Simulation summary

RPBE-D3//r²SCAN+rVV10 gives trisilylamine adsorbed on hydroxylated α-Al2O3(0001), with 15.3 bridging OH per nm² (coverage 0.73 per nm², intact) (remark: not checked against measurements) a binding energy to the surface (negative if bound) of -0.66 eV.

HSE06 gives palladium incorporated on the aluminum sublattice (PdAl) in AlN a d_min(Pd–N), q = -1 of 2.12 Å, a Δr(Pd) from the lattice site, q = -1 of 0.06 Å, a d_min(Pd–N), q = -2 of 2.15 Å, a Δr(Pd) from the lattice site, q = -2 of 0.28 Å, a d_min(Pd–N), q = -3 of 2.17 Å and a Δr(Pd) from the lattice site, q = -3 of 0.37 Å.

HSE06 on r²SCAN geometries gives a Ga atom (neighbours O at 1.86, 1.89, 1.93, 1.96 and 2.00 Å; nearest metal Ga at 2.86 Å; 3.91 Å from the defect) at interstitial H (charge +1; as a hydroxyl; nearest metals Ga at 2.2 Å, Ga at 2.3 Å, Ga at 2.6 Å, Ga at 2.9 Å and Ga at 2.9 Å) in Ga2O3 (amorphous) (remark: such values missed their lab check; a learned potential made the glass; includes a lasting rearrangement of the glass) a ⁷¹Ga quadrupolar coupling constant C_Q of -21.6 MHz and an asymmetry parameter of the nuclear quadrupole interaction of 0.76.

r²SCAN molecular dynamics predicts that one impact of a neutral 15 eV Ar atom on amorphous SiO2 with 1.4 free OH per nm² (incident along the normal, aimed at a point 0.1 Å from the highest Si atom, on a line that passes 1.28 Å from O at the top and 1.96 Å from H 0.1 Å above the top, slab at 0 K) (remark: one trajectory, not a mean; a learned potential made the glass) has a highest recoil energy among the slab's hydrogen atoms of 0.18 eV.

r²SCAN on PBEsol geometries gives Au lattice sites left vacant at random in AlAu [P21/m] (6.0 per 100 lattice sites, or 12% of the Au sites) (remark: the perfect host distorts too; a cell changed shape, which a film might not allow) an electronic density of states at the Fermi energy, N(E_F) of 0.23 states/(eV atom).

DD-RSH-CAM predicts that zirconium incorporated on the boron sublattice (ZrB) in Al7BN8 [Cm] (an ordered alloy) (remark: less sure for a partly filled d or f shell; this method missed its lab check) has a (0/+) CTL above the VBM of 4.65 eV and a (0/+) CTL below the CBM of 1.27 eV.

CCSD(T)//ωB97X-D3(BJ) gives the gas-phase silylation reaction TiF4 + Si2H6 → Ti(SiH3)F3 + SiH3F (remark: not checked against measurements) a H(products) − H(reactants) at 298 K of 60.3 kJ mol⁻¹.

RPBE//rev-vdW-DF2 gives CH2CC on the Sc/Si-terminated ScSi(010) surface (c < a < b setting) (remark: the same calculation in rev-vdW-DF2 missed its lab check) a formation energy relative to CH4(g) and H2(g) of 4.49 eV.